Computed values

We ran r2SCAN+rVV10 on monoclinic WSeS in Pm and found that its κ_lat along the highest-conductivity axis (T = 300 K, r2SCAN+rVV10) is 81.2 W/(m K).